WZrS$_4$ in P$\bar{6}$m2, lattice fixed to that of WMoS$_4$ by LDA (VWN) -> theoretical E$_g$ 0.00 eV
Na$_4$RhO$_4$ in I4/m by PBE -> theoretical E$_g$ 0.52 eV